DFT results

crystal & space group & system & method & remark & formation energy E$_f$ [eV] \\
\hline
Ag$_2$Cu$_3$In & No. 156 & neutral Cu vacancy (V$_{\mathrm{Cu}}$) (site 3 of 6), 48-atom cell, from the pure elements & SG4 & doubtful: it includes the strain energy of another functional's geometry & 0.9 \\